Compound	Case	Theory	Result
otherwise H-covered 4H-SiC(11-20)	reaction H(g) + F* → HF(g) (abstraction by a radical) at a surface Si atom, a neighbouring C bears H, 1.07 nm² cell	r²SCAN+rVV10	transition-state interatomic distance of the H–F bond made in the reaction 1.10 angstrom; R(Si-F) in the transition-state geometry, bond broken 2.03 angstrom; lower limit of the transition-state imaginary frequency 773 cm-1
fluorine-terminated Ge(111) surface	reaction H(g) + F* → HF(g) (abstraction by a radical) at a surface Ge atom, periodic surface cell, 1.25 nm²	r²SCAN+rVV10	transition-state interatomic distance of the H–F bond made in the reaction 1.44 angstrom; R(Ge-F) in the transition-state geometry, bond broken 1.84 angstrom; lower limit of the transition-state imaginary frequency 1042 cm-1